optB88-vdW//r2SCAN+rVV10 predicts that GeH4 adsorbed on model SiOCH: methylated a-SiO2, 2.8 Si-CH3 nm⁻², 1.4 OH nm⁻² (1.45 nm² cell) (remark: not checked against measurements; one patch of a glass that a learned potential made; the slab may have a lower form) has an E_ads of the molecule (negative = bound) of -0.42 eV.